DFT results

We ran r2SCAN+rVV10 on a freestanding (111)-oriented ZrO2 thin film 5 cation layers thick, cut from the ferroelectric orthorhombic Pca2_1 phase (polar c direction, ε∥ = +3% (biaxial), each 49 Å² cell carrying 1 extra OH⁻ on its positive surface and 1 extra H⁺ on its negative surface) (remark: not checked against measurements; sensitive to the arrangement of H; the k-mesh can miss a band edge) and found that its ionisation energy (polarization's positive face) is 6.85 eV, its ionisation energy (polarization's negative face) is 6.05 eV, its electron affinity (polarization's positive face) is 2.70 eV, its electron affinity (polarization's negative face) is 1.90 eV and its theoretical band gap (counting any surface states) is 4.15 eV.
When a free-standing (-111) film of 5 cation layers cut from monoclinic (P21/c) HfO2 (at -1.5% biaxial strain, bare) is calculated with r2SCAN+rVV10 (remark: not checked against measurements; the k-mesh can miss a band edge), the ionisation energy (mean of both faces) is 6.93 eV, the electron affinity (mean of both faces) is 2.73 eV and the theoretical band gap (counting any surface states) is 4.20 eV.
We ran one-shot HSE06 on r2SCAN+rVV10 orbitals and geometries on a vacuum-separated Hf0.5Zr0.5O2 (110) slab containing 8 cation layers and constructed from the monoclinic structure (space group P21/c) (Hf planes alternating with Zr planes, H2O coverage: 5 per 38 Å² cell on each face) (remark: this method missed its lab check; some molecules are loosely bound and turn easily; sensitive to the arrangement of H; the k-mesh can miss a band edge) and found that its ionisation energy (from the bulk band edge, face with the higher vacuum level) is 7.57 eV and its ionisation energy (from the bulk band edge, face with the lower vacuum level) is 7.33 eV.